First-principles data

Compound	System	Method	Remark	Reaction energy for uptake of the ligand [eV]
LaF3 surface with (0001) orientation	reaction La* + F* + Si(CH3)3(OCH3)(g) → La(OCH3)* + SiF(CH3)3(g) at a top La atom (originally bonded to 9 F), 1.33 nm² cell	r2SCAN+rVV10	not checked against measurements	0.01
amorphous HfOF2	reaction HfCl2* + F* + HCl(g) → HfCl3* + HF(g) at a top Hf atom (originally bonded to 6 F), 1.39 nm² cell	RPBE//r2SCAN+rVV10	not checked against measurements; one site of one small amorphous model	0.58
HfF4(100)	reaction Hf(acac)* + F* + Sn(acac)2(g) → Hf(acac)2* + SnF(acac)(g) at a top Hf atom (originally bonded to 6 F), 1.52 nm² cell	rev-vdW-DF2//r2SCAN+rVV10	not checked against measurements; a state may be metastable	-0.19
fluorinated monoclinic ZrO2(-111), with 18.0 F per nm²	reaction Zr(hfac)* + F* + Hhfac(g) → Zr(hfac)2* + HF(g) at a top Zr atom (originally bonded to already come out onto the surface, 6.4 Å from its site, and has 6 F), in a rebuilt form of the surface, 1.33 nm² cell	RPBE//r2SCAN+rVV10	not checked against measurements; crowded by its periodic images; the surface has many rebuilt forms, and lower ones may exist; the surface is metastable, as it has a lower form	0.25